At the an NMR calculation (GIPAW in PBEsol, calibrated on measured shifts) level, PdBaF4 [I4/mcm, #140] (element: F) shows a mean shift of ¹⁹F of -367 ppm. According to an NMR calculation (GIPAW in r2SCAN-L, calibrated on measured shifts), MoBaF8 [P422, #89] (element: F) has a mean shift of ¹⁹F of 215 ppm.